Calculated properties

formula; symmetry; case; method; principal ¹⁴N hyperfine value (smallest in size) [MHz]; principal ¹⁴N hyperfine value (middle in size) [MHz]; principal ¹⁴N hyperfine value (largest in size) [MHz]; core-polarization part of the isotropic ¹⁴N hyperfine coupling [MHz]
wurtzite gallium nitride; P6_3mc; Ga-site Sn complexed with a Ga monovacancy (SnGa–VGa), charge 0, spin 1, about Cs symmetry, nucleus: N with 2 Ga at 1.88 Å and 1 Sn at 1.98 Å, 3.39 Å from the atom with the most spin; HSE06; 1.90; 2.27; 4.64; -0.89
wurtzite AlN; P63mc; Ga on Al's site next to Zn on Al's site, charge 0, spin 1/2, about Cs symmetry, nucleus: N with 2 Al at 1.85 Å, 1 Ga at 1.95 Å and 1 Zn at 1.96 Å, 3.23 Å from the atom with the most spin; HSE06; -0.27; -0.35; 11.7; -3.90